{"formula": "Y2AgSe", "sg": "Cmcm", "case": "(110) surface, 11.7 Å film", "xc": "DFT (PBEsol)", "work function [eV]": 2.93}
{"formula": "monoclinic RbO2(010) slab", "sg": "#15", "case": "6.8 Å thick film", "xc": "DFT-LDA", "work function [eV]": 3.59}
{"formula": "VWRu", "sg": "P4/nmm", "case": "(100) surface, 6.1 Å film", "xc": "MGGAC", "work function [eV]": 4.17}
{"formula": "Sc3In2Se6", "sg": "C2/m", "case": "(010) surface, 11.5 Å film", "xc": "DFT (r2SCAN)", "work function [eV]": 5.07}
{"formula": "hexagonal Nb4NiInC2(11-20) slab", "sg": "#187", "case": "7.8 Å thick film", "xc": "BLYP", "work function [eV]": 2.93}
{"formula": "Pd8Au3", "case": "thin (100)-oriented layer, ~8 Å slab cut parallel to the {510} planes of the cubic parent structure", "xc": "HSEsol", "work function [eV]": 5.17}
{"formula": "monoclinic IrSnSe(010) slab", "sg": "#14", "case": "9.5 Å thick film", "xc": "DFT-LDA", "work function [eV]": 4.69}
{"formula": "monoclinic Pt2Ni5Ga2(110) slab", "sg": "#12", "case": "13.5 Å thick film", "xc": "DFT (PBEsol)", "work function [eV]": 5.05}
{"formula": "ErTiGe", "case": "thin (001)-oriented layer, ≈8 Å thick, Er → La substitution at the outermost Er sites", "xc": "DFT (PBEsol)", "work function [eV]": 2.44}
{"formula": "Zr2NbIn", "case": "thin (110)-oriented layer, ≈12 Å thick, In → Sn substitution at the outermost In sites", "xc": "MS-B86bl", "work function [eV]": 4.16}
{"formula": "tetragonal Y4ScS4(100) slab", "sg": "#87", "case": "8.4 Å thick film", "xc": "DFT (PBEsol)", "work function [eV]": 2.55}
{"formula": "tetragonal Pt3Ga(101) slab", "sg": "#140", "case": "9.0 Å thick film", "xc": "r2SCAN+SOC", "work function [eV]": 5.17}
{"formula": "Pd8CuGe2", "sg": "Immm", "case": "(001) surface, 17.2 Å film", "xc": "DFT (r2SCAN)", "work function [eV]": 4.90}
{"formula": "W2NiP3", "sg": "C2/m", "case": "(100) surface, 18.2 Å film", "xc": "rev-vdW-DF2", "work function [eV]": 4.79}
{"formula": "tetragonal Hf2ZrCo3(110) slab", "sg": "#123", "case": "4.4 Å thick film", "xc": "DFT (r2SCAN)", "remark": "doubtful", "work function [eV]": 3.88}
{"formula": "tetragonal Zr2TiGe2(101) slab", "sg": "#127", "case": "11.6 Å thick film", "xc": "hybrid DFT (HSE06)", "work function [eV]": 3.72}
{"formula": "orthorhombic V3Al(010) slab", "sg": "#65", "case": "8.5 Å thick film", "xc": "hybrid DFT (HSE06)", "work function [eV]": 4.67}
{"formula": "rhombohedral BaSr2Cu(11-20) slab", "sg": "#166", "case": "6.5 Å thick film", "xc": "DFT (r2SCAN)", "work function [eV]": 2.51}
{"formula": "trigonal SrPt2CuSi2(10-10) slab", "sg": "#164", "case": "3.6 Å thick film", "xc": "HSEsol", "remark": "doubtful", "work function [eV]": 4.35}
{"formula": "trigonal V2W7(10-10) slab", "sg": "#164", "case": "11.4 Å thick film", "xc": "DFT (r2SCAN)", "work function [eV]": 4.19}
{"formula": "orthorhombic TeSe(010) slab", "sg": "#19", "case": "16.4 Å thick film", "xc": "DFT (r2SCAN)", "work function [eV]": 4.99}
{"formula": "IrPtNi2Al4", "sg": "I4mm", "case": "(100) surface, 8.1 Å film", "xc": "hybrid DFT (HSE06)", "work function [eV]": 5.00}
{"formula": "CaCu9Cd2", "case": "thin (100)-oriented layer, ≈8 Å thick, Cd → Ag substitution at the outermost Cd sites", "xc": "hybrid DFT (HSE06)", "work function [eV]": 4.25}
{"formula": "orthorhombic TiAl(010) slab", "sg": "#51", "case": "5.8 Å thick film", "xc": "AM05", "work function [eV]": 3.56}
{"formula": "monoclinic FeCo6Ga3(010) slab", "sg": "#11", "case": "6.0 Å thick film", "xc": "DFT (PBEsol)", "work function [eV]": 4.90}
{"formula": "Ir5InGa4", "sg": "P4/mmm", "case": "(101) surface, 11.8 Å film", "xc": "r2SCAN+SOC", "work function [eV]": 4.28}
{"formula": "PtAuAg2", "sg": "C2/m", "case": "(010) surface, 4.2 Å film", "xc": "DFT (PBEsol)", "work function [eV]": 4.81}
{"formula": "rhombohedral Pd2CuSn4(10-11) slab", "sg": "#166", "case": "3.7 Å thick film", "xc": "DFT (PBEsol)", "work function [eV]": 4.36}
{"formula": "Sc4RhPd2Au", "sg": "R-3m", "case": "(10-10) surface, 5.3 Å film", "xc": "DFT (r2SCAN)", "work function [eV]": 3.38}
{"formula": "tetragonal TiNi4P2(001) slab", "sg": "#136", "case": "7.0 Å thick film", "xc": "SOGGA", "work function [eV]": 4.74}
{"formula": "trigonal NiSnSb2(11-20) slab", "sg": "#156", "case": "6.1 Å thick film", "xc": "BLYP", "work function [eV]": 4.09}
{"formula": "tetragonal Ti2Rh4Ni2B(101) slab", "sg": "#139", "case": "13.2 Å thick film", "xc": "r2SCAN+rVV10", "work function [eV]": 5.33}